DFT results

Calculations on a neutral Nb monovacancy (V<sub>Nb</sub>) in anti-NiAs-type NbN (supercell size: 36 atoms) with LDA yield an electronic density of states near the Fermi level (within about 0.4 eV) of 0.271 states/eV per atom.
With PBEsol, we obtain for a neutral C monovacancy (V<sub>C</sub>) in hexagonal TaMoC<sub>2</sub> (P-6m2, no. 187) (supercell size: 36 atoms) an electronic density of states near the Fermi level (within about 0.4 eV) of 0.451 states/eV per atom.
With PBE, we obtain for rhombohedral LiMg<sub>2</sub>Mn<sub>3</sub>O<sub>8</sub> (R3m, no. 160) an electronic density of states near the Fermi level (within about 0.4 eV) of 0.228 states/eV per atom, a spin polarization near the Fermi level of -77.50 % and a maximum local spin moment of 2.446 Bohr magnetons.
Calculations on monoclinic ordered PdSi<sub>0.25</sub>Ge<sub>0.75</sub> (Pm, no. 6) with AM05 yield an electronic density of states near the Fermi level (within about 0.4 eV) of 0.273 states/eV per atom.